formula, space group, case, theory, remark, result
Au4Ga3Sb3, P3m1, "Ag substituting for Au (site 3 of 4), 1 in 12", HSE06 hybrid DFT, -, substitutional energy 0.6 eV
MgO, Fm-3m, "Re substituting for Mg, 1 in 27", BEEF-vdW, doubtful: it includes the strain energy of another functional's geometry, substitutional energy 8.0 eV
beryllium cadmium telluride (BeCd3Te4), No. 121, -, rMS-RPBEl, -, ΔE_f -0.4 eV per atom
ThCr2Si2-type LaCo2Si2, No. 139, "neutral antisite Co on the Si sublattice (Co_Si), 25-atom cell", rMS-RPBEl, -, electronic DOS in a window of about ±0.4 eV centered on the Fermi energy 0.689 states/eV per atom